First-principles data

Task: estimate the DFT (PBEsol) result for Sb2MnFeO6 (R3) (remark: not the ground state).
Answer: volume 11.9 Å³/atom

Task: estimate the WC result for ordered Sn₀.₂₅Si₀.₂₅Ge₀.₅ (R3m, rhombohedral).
Answer: volume 25.4 Å³/atom

Task: estimate the PET-OMat-S (machine-learned potential) result for Pd₂Pt₄Ge₃ (Amm2, orthorhombic).
Answer: volume 15.8 Å³/atom

Q: What does DFT (PBEsol) give for Ag₄SO (P4̄3m, cubic)?
A: The volume is 20.8 Å³/atom.